* Mn₃RhS₆ (R-3): DFT-r2SCAN d ln M/d ln V 0.51, incompressibility K 64.9 GPa